DFT results

- dolerophanite (Cu<sub>2</sub>O(SO<sub>4</sub>)), (001)-oriented surface, top layer O, then S, from the bulk band edges: r2SCAN E<sub>vac</sub> − E<sub>CBM</sub> 7.20 eV
- monoclinic Li<sub>2</sub>Mn(SO<sub>4</sub>)<sub>2</sub>, (010)-oriented surface, top layer O (out of LiO<sub>2</sub>), then SO, LiO (out of LiO<sub>2</sub>) and O, from the bulk band edges: r2SCAN+U E<sub>vac</sub> − E<sub>CBM</sub> 2.73 eV
- orthorhombic La<sub>2</sub>WO<sub>6</sub> in Pmn2<sub>1</sub>, no. 31, (010)-oriented surface, top layer O, then 2 O, from the bulk band edges: HSE06 E<sub>vac</sub> − E<sub>CBM</sub> 2.90 eV
- half-Heusler YAuSn in F-43m, no. 216, (100)-oriented surface, top layer half a layer of Au, then YSn, from the bulk band edges: HSE06 E<sub>vac</sub> − E<sub>CBM</sub> 3.65 eV
- Ag<sub>2</sub>MgFeF<sub>7</sub> weberite, (110)-oriented surface, top layer half a layer of F, then F and F, from the bulk band edges: r2SCAN+U E<sub>vac</sub> − E<sub>CBM</sub> 4.68 eV
- rhombohedral YZnPO in R-3m, no. 166, (10-14)-oriented surface, top layer ZnO, then P, from the bulk band edges: HSE06 E<sub>vac</sub> − E<sub>CBM</sub> 2.44 eV
- hexagonal BaTiO<sub>3</sub> in P6<sub>3</sub>/mmc, no. 194, (10-11)-oriented surface, top layer O (out of BaO<sub>3</sub>), then Ba, from the bulk band edges: HSE06 E<sub>vac</sub> − E<sub>CBM</sub> 2.39 eV [experiment: BaTiO3 (phase not stated): electron affinity 3.82 eV (conduction band minimum relative to vacuum)]
- tetragonal CuGa<sub>3</sub>As<sub>2</sub>Te<sub>2</sub> in P-4m2, no. 115, (001)-oriented surface, top layer half a layer of Cu, then Te, from the bulk band edges: r2SCAN+rVV10 E<sub>vac</sub> − E<sub>CBM</sub> 4.08 eV
- Mg2ZnTe3 in Cc, (010) surface, ending in MgZnTe2 over MgTe, from the bulk band edges: HSE06 E<sub>vac</sub> − E<sub>CBM</sub> 3.23 eV
- Zr6O11 in Pmm2, (100) surface, ending in Zr3O5 over Zr3O6, from the bulk band edges: r2SCAN E<sub>vac</sub> − E<sub>CBM</sub> 2.57 eV
- triclinic C<sub>18</sub>H<sub>14</sub>CuN<sub>8</sub> in P-1, no. 2, (010)-oriented surface, top layer N, then C (out of CH), N, H, H, C, C, H (out of CH), C, C, CNH, H, C and C, from the bulk band edges: r2SCAN+rVV10 E<sub>vac</sub> − E<sub>CBM</sub> 4.31 eV
- tetragonal ZnMnAl<sub>4</sub>Se<sub>8</sub> in P-4, no. 81, (001)-oriented surface, top layer half a layer of Al, then 2 Se and MnAl, from the bulk band edges: r2SCAN+rVV10 E<sub>vac</sub> − E<sub>CBM</sub> 4.67 eV